Calculated properties

transition-state theory on optB88-vdW//r²SCAN+rVV10 gives bis(ethylcyclopentadienyl)ruthenium adsorbed on a full inhibitor layer of acetic acid (bound by AcOH + OH* → C2H3O2* + H2O; 3.4 per nm²), less one molecule per cell, on a-SiO2 with an OH site density of 4.1 sites/nm² (cell footprint 1.45 nm², gas pressure set to 10 Pa) (remark: not checked against measurements; one patch of a glass that a learned potential made; the slab has a lower form; with estimated vibrations) a common logarithm of the fraction of sites occupied by the intact molecule at equilibrium at 250 °C, disregarding reactions of -5.3. LC-ωPBE predicts that a Si₂Ge≡Si• defect at a HfO2/SiO2 dielectric on Si0.5Ge0.5(001) pseudomorphic to Si (0.5 Å into the Si0.5Ge0.5 from interface 1, the upper (001) face of Si0.5Ge0.5 against SiO2, total charge 0, reaction: Si• + H2 → Si-H + H) (remark: one path at one site in one model; the bonds that change differ from those named; the released atom ends up bonded, not free; the same calculation in HSE06 missed its lab check) has a forward activation energy of 1.50 eV, a reverse barrier of 1.32 eV and a total-energy change from initial to final state of 0.19 eV. HSE predicts that the complex formed by a N atom occupying an O lattice site and an In monovacancy in Ga1 In1 O4 Zn1 (P2/m) (cation-ordered phase, lowest-total-energy configuration at each defect charge) (remark: the supercell may bias an open shell's anisotropy; not checked against measurements) has a slope of the defect formation energy versus biaxial strain in the (001) plane (tensile positive) for charge state 0 of 98 meV/% and a dE_f/dε (uniaxial stress ∥ [100], tensile ε > 0, q = 0) of 12 meV/%. ωB97M-V//ωB97X-D3(BJ) predicts that gaseous ClNO2 (name: nitryl chloride) (remark: not checked against measurements) has an ionization energy without geometry relaxation of 12.34 eV, an adiabatic ionization potential (cation consists of loosely bound fragments) of 10.87 eV, a vertical EA of 0.52 eV and an AEA (highly stretched anion) of 2.56 eV. HSE predicts that the complex formed by a Mg atom occupying a Si lattice site and a N monovacancy in beta-Si3N4 (charge 0, spin 1/2, on the N site with 3 Si at a mean 1.73 Å, about Cs symmetry, nucleus: Si with 3 N at 1.69 Å, with the most spin) (remark: this charge is never the stable one; the isotropic part lacks core polarization) has a smallest-magnitude principal value of the ²⁹Si hyperfine tensor of -124 MHz, a ²⁹Si A-tensor principal component of second-largest magnitude of -125 MHz and a ²⁹Si HF tensor principal value Aii (largest in magnitude) of -185 MHz. LDA gives wurtzite-type Al0.75Sc0.25N with yttrium substituted on 16.7% of the cation sites ((0001) monodomain film, in-plane biaxial strain -3%, a single quasi-random Al28Sc12Y8N48 configuration) (remark: not checked against measurements) an elastic constant C11 of 268 GPa, an elastic constant C12 of 157 GPa, an elastic constant C13 of 137 GPa, an elastic constant C33 of 232 GPa and an elastic constant C44 of 63 GPa. r²SCAN predicts that a Zn atom (bonded to 4 O; 2.81 Å from the defect) at interstitial H (charge -1; as H on metal; nearest metals Zn at 1.9 Å, In at 1.9 Å, Ga at 2.6 Å, In at 2.8 Å and Zn at 2.8 Å) in amorphous In-Ga-Zn-O (In:Ga:Zn = 1:3:2) (remark: not checked against measurements; a learned potential made the glass; usually not the lowest form at this charge; includes a lasting rearrangement of the glass; without the cell's charged background, about 0.2 eV higher per unit of positive charge; with the core hole its sign may differ) has a Zn 1s binding energy shift in the initial-state approximation, relative to the Zn mean in the pristine film of -0.06 eV and an initial-state zinc 1s core-electron binding energy minus that of the same atom without the defect of -0.05 eV. harmonic transition-state theory on RPBE//rev-vdW-DF2 gives Al(CH3)Cl2* → AlCl2* + CH3* on Al/Co-terminated CoAl(110) a log₁₀ of the forward rate constant kf (s⁻¹) at 200 °C of 5.6, a log₁₀ of the forward rate constant kf (s⁻¹) at 300 °C of 6.7, a log₁₀ of the forward rate constant kf (s⁻¹) at 400 °C of 7.4, a lg(k_rev/s⁻¹) at 300 °C, site-normalised, unit coverages of 4.9 and a log10 of the fraction of gas-phase collisions with the surface that lead to reaction at 300 °C of -4.0. HSE06 on r²SCAN geometries (VASP) gives Te_As at the (111) intrinsic stacking fault in As1 Ga1 (F-43m) (net charge +1, measured from its energy in the bulk on whichever side of the polar fault is lower in energy) (remark: not checked against measurements; uncertain by about 0.005 eV from the potential step across the fault) a relative defect energy ΔE at a hexagonal (h) site 0.4 Å from the fault mid-plane towards the anion-polar face of -0.038 eV and a site energy at 2.9 Å from the fault center toward the cation face (hexagonal stacking) of -0.028 eV. a collision-limit estimate on r²SCAN-D4//PBE0-D3(BJ) gives the gas-phase reaction YCl3(NH3) → YCl3 + NH3 (remark: not checked against measurements) a log10 of an upper bound on the high-pressure rate constant in s⁻¹ at 200 °C of 1.3, a log10 of an upper bound on the high-pressure rate constant in s⁻¹ at 300 °C of 4.1 and a log10 of an upper bound on the high-pressure rate constant in s⁻¹ at 400 °C of 6.0. optB88-vdW//r²SCAN+rVV10 predicts that the reaction Si2H6 → SiH2(SiH3)* + H* on clean silicon (100) surface with p(2×2) ordering of buckled dimers (cell footprint 1.18 nm²) (remark: r2SCAN+rVV10 missed its lab check on barriers; a lower path may exist) has an activation barrier from the adsorbed state of 0.24 eV and an apparent activation energy relative to the separated reactants of -0.44 eV. r²SCAN+rVV10 gives H2O adsorbed on bare zinc-blende ZnS(110) (molecular adsorption, coverage 0.82 nm⁻²) a shortest O-Zn bond length between adsorbate and surface of 2.11 angstrom, a min. d(H···S), H-bond with the adsorbed molecule's O-H as the donor of 2.49 angstrom and a largest-magnitude change in O-H bond length on adsorption (signed) of 0.014 angstrom.